| Crystal | Symmetry | System | Functional | Remark | Result |
|---|---|---|---|---|---|
| zinc-blende GaAs | F-43m | (110) surface | the study of adsorption in HSE06 (starting from r2SCAN's structures) | - | H adsorption energy (HSE06) 0.72 eV |
| BaMnO2(0001) | P3_121, no. 152 | - | the study of adsorption in HSE06 (starting from r2SCAN's structures) | - | H adsorption energy (HSE06) -0.91 eV |
| MgMo9Zn7Al18Ge(1 0 0) | P1, no. 1 | - | the study of adsorption in HSE06 (starting from r2SCAN's structures) | on one of two sides that nearly tie | H adsorption energy (HSE06) -0.58 eV; E_ads(H) − E_ads(N) (HSE06) 0.79 eV |
| Hf6Ge5(1 0 0) | Ibam, no. 72 | - | the study of adsorption in HSE06 (starting from r2SCAN's structures) | - | H adsorption energy (HSE06) -1.01 eV |
| MgTi4C2N3(10-110) | R-3m, no. 166 | - | the study of adsorption in HSE06 (starting from r2SCAN's structures) | - | H adsorption energy (HSE06) -0.58 eV; Cl adsorption energy (HSE06) -0.90 eV; E_ads(H) − E_ads(Cl) (HSE06) 0.32 eV |
| TaNb2SnC2(0001) | P6_3/mmc, no. 194 | - | the study of adsorption in HSE06 (starting from r2SCAN's structures) | - | H adsorption energy (HSE06) -1.36 eV |
| K2NiC2 | P-3m1 | (10-10) surface | the study of adsorption in HSE06 (starting from r2SCAN+rVV10's structures) | - | H adsorption energy (HSE06) -0.12 eV |
| LiSi2P3(1 0 0) | Cmc2_1, no. 36 | slab: large | the study of adsorption in HSE06 (starting from r2SCAN's structures) | at this coverage | H adsorption energy (HSE06) 0.35 eV |
| Ni3IrGe4 | P21/m | (012) surface | the study of adsorption in HSE06 (starting from r2SCAN's structures) | - | H adsorption energy (HSE06) -0.39 eV; S adsorption energy (HSE06) -0.79 eV; E_ads(H) − E_ads(S) (HSE06) 0.40 eV |
| TiV4MoO9 | P321 | (01-12) surface | the study of adsorption in HSE06 (starting from r2SCAN's structures) | on one of two sides that nearly tie | H adsorption energy (HSE06) -0.20 eV |
| B3 zinc(II) oxide(1 1 0) | - | slab: large | the study of adsorption in HSE06 (starting from r2SCAN's structures) | at this coverage | H adsorption energy (HSE06) 0.47 eV |
| HfGe | Cmcm | (001) surface | the study of adsorption in HSE06 (starting from r2SCAN's structures) | - | H adsorption energy (HSE06) -0.54 eV; N adsorption energy (HSE06) -1.49 eV; E_ads(H) − E_ads(N) (HSE06) 0.95 eV |